compound	space group	system	theory	result	measured
gallium phosphide (GaP)	R3m	-	r2SCAN	ρ$_{calc}$ 4.13 g/cc; formation energy with respect to competing phases 6 meV atom⁻¹; E$_{coh}$ 3.63 eV/atom	GaP (sphalerite, F-43m): cohesive energy = 168.8 kcal/mol (heat of atomization from formation and evaporation heats); GaP (zincblende, F-43m): density = 4138 kg/m³ (298 K)
Fe$_4$Co$_4$GaAl$_4$Si$_3$	P$\bar{4}$3m	spin-orbit: if heavy	r2SCAN	300 K resistivity of 8-nm-wide square nanowires from r2SCAN, corrected for spin-orbit interaction where applicable 29.7 μΩ·cm	-